DFT results

Na4SeSO8 in F222, -2.4% uniaxial strain along [100] | PET-OMat-S (machine-learned potential) | volume 13.8 Å³/atom
HfO7SiY2 in Cm | PBEsol | density 5.218 g/cm³ | mean distance to the nearest neighbour 1.851 Å | lattice constant a 6.774 Å | lattice constant b 9.190 Å | lattice constant c 5.169 Å | β of the conventional cell 101.0 °
AlNaPt3 in P6/mmm | r2SCAN | formation energy -0.66 eV/atom
Fe2Mn in I4/mmm, -4.5% uniaxial strain along [110], other dimensions held | MEAM (force field) | energy relative to the unstrained cell 14.41 meV/atom | uniaxial stress, positive in tension -8.754 GPa
Ge3N4 in P31c, +3% biaxial strain in the (11-20) plane, other dimensions held | PBEsol (remark: doubtful) | energy relative to the unstrained cell 27.25 meV/atom
Co8NbTa3 in R3m, spins ferromagnetic | LAK | density of states within about 0.4 eV of the Fermi level 0.797 states/eV per atom | spin polarisation near the Fermi level -6.71 % | largest spin moment on one atom 1.577 μB
O6Pb2RuSn in P4/mmm | HSE06 | largest spin moment on one atom 1.136 μB
Hf3Si3N8 in Pm | PBE | calculated band gap 2.20 eV